## Pd5InAl2 (I4/mmm)
GGA-PBEsol results
bulk modulus: 167 GPa

## YPo (Fm-3m)
r²SCAN results
bulk modulus: 57 GPa